Calculations on gaseous SiMe (name: methylsilicon) with binary-encounter-Bethe (BEB) theory on G0W0 levels//ωB97X-D3(BJ) (remark: not checked against measurements) yield a peak position of the electron-impact ionization cross section of 56 eV.
Calculations on gaseous GeH2(OMe)2 (name: dimethoxygermane) with binary-encounter-Bethe (BEB) theory on G0W0 levels//ωB97X-D3(BJ) (remark: not checked against measurements) yield a peak position of the electron-impact ionization cross section of 78 eV.